DFT results

ZnSi₂N₂ (Cmc2₁), (3 1 0) slab
functional: DFT (r2SCAN)
remark: perhaps lowered by a distortion
specific surface energy: 1.0 J m-2

rhodium phosphate (RhPO₄) (C2/m), (0 0 1) slab
functional: DFT (r2SCAN)
remark: may be polar
specific surface energy: 0.9 J m-2